Task: estimate the r2SCAN ΔSCF on r2SCAN+rVV10 geometries result for a surface O atom (bonded to Ir, and to B of the adsorbate; 0.8 Å above the adsorbate-free surface's top heavy atom) beside reacted B2H6 (split into B2H4 (on Ir and O) and 2 × H (on Ir)) on (2×2)-O_fcc/Ir(111) at θ_O = 0.25 (adsorbed at an areal density of 0.98/nm²) (remark: its lab check passed, but had no case like this; other products may be lower).
Answer: O 1s core-level binding energy relative to EF (calibrated against one experimental peak) 529.29 eV

Task: estimate the r2SCAN+rVV10 result for HCl on fluorinated bixbyite In2O3(111) (3.4 bridging F/nm²) (undissociated, 0.56 molecules/nm²) (remark: at best metastable, as a reacted form is lower in r2SCAN+rVV10).
Answer: deformation energy of the substrate 0.05 eV, energy cost of distorting the adsorbate from its free geometry to its adsorbed geometry 0.00 eV, interaction energy of the strained adsorbate and surface in the distortion/interaction analysis -0.30 eV, E_ads,nl (nonlocal dispersion part of the adsorption energy) -0.12 eV, adsorption-induced change in zero-point energy 0.04 eV and highest-frequency harmonic mode of the adsorbate 2931 cm^-1